At the DFT-PBEsol level, N substituting for O (site 2 of 3) in GeSi2O6 in C2 (16.7% N) shows a total spin magnetic moment of the cell of 1 Bohr magnetons and a max. atomic spin moment ms of 0.557 Bohr magnetons. According to DFT (r2SCAN), HfTiSe4 in P-3m1 has an electronic DOS in a window of about ±0.4 eV centered on the Fermi energy of 0.164 states/eV per atom.